DFT results

CaTiTeO6 (P312), temperature: 300
functional: r²SCAN
κph ∥ c (300 K, BTE, r2SCAN): 4.37 W/m-K

AsCaO6P (P-6c2), temperature: 300
functional: r²SCAN
κph ∥ c (300 K, BTE, r2SCAN): 9.43 W/m-K

TlBiS4 (thallium bismuth sulfide) (Pcca), temperature: 300
functional: r2SCAN+rVV10
κph ∥ c (300 K, BTE, r2SCAN): 0.81 W/m-K

MgZr4N6 (C2/m), temperature: 300
functional: r²SCAN
κph ∥ c (300 K, BTE, r2SCAN): 5.29 W/m-K

In2S3 (Fddd), temperature: 300
functional: r²SCAN
κph ∥ c (300 K, BTE, r2SCAN): 0.96 W/m-K

AgAl4Ba4O15Y3 (P3m1), temperature: 300
functional: r²SCAN
κph ∥ c (300 K, BTE, r2SCAN): 1.39 W/m-K

NdMoN3 (neodymium molybdenum nitride) (Pna2_1), temperature: 300
functional: r²SCAN
κph ∥ c (300 K, BTE, r2SCAN): 5.70 W/m-K

indium(II) oxide (InO) (I4/mmm), temperature: 300
functional: r²SCAN
κph ∥ c (300 K, BTE, r2SCAN): 20.31 W/m-K

zinc monoxide (ZnO) (F-43m), temperature: 300, grain: 20
functional: r²SCAN
κph ∥ c (300 K, BTE, r2SCAN): 52.90 W/m-K
experiment: ZnO (P63mc): thermal conductivity = 54 W/(m K) (single crystal, along c, 300 K)

F4O2Rb2W (Cm), temperature: 300
functional: r²SCAN
κph ∥ c (300 K, BTE, r2SCAN): 0.63 W/m-K

RbZn2InO4 (rubidium zinc indium oxide) (R-3m), temperature: 300
functional: r²SCAN
κph ∥ c (300 K, BTE, r2SCAN): 8.35 W/m-K

Ru2SSe3 (R-3), temperature: 300
functional: r2SCAN+rVV10
κph ∥ c (300 K, BTE, r2SCAN): 16.01 W/m-K

ThCu2P2 (thorium copper phosphide) (P-3m1), temperature: 300, grain: 50
functional: r2SCAN+rVV10
κph ∥ c (300 K, BTE, r2SCAN): 5.58 W/m-K
lattice thermal conductivity relative to bulk for a grain size of 50 nm at room temperature (dispersion-corrected r2SCAN): 52 %

PtSSi (Pca2_1), temperature: 300
functional: r2SCAN+rVV10
κph ∥ c (300 K, BTE, r2SCAN): 42.88 W/m-K

As3GaO12SnTl2 (P2_13), temperature: 300
functional: r²SCAN
κph ∥ c (300 K, BTE, r2SCAN): 1.06 W/m-K

magnesium telluride (MgTe) (F-43m), temperature: 300
functional: r²SCAN
κph ∥ c (300 K, BTE, r2SCAN): 18.10 W/m-K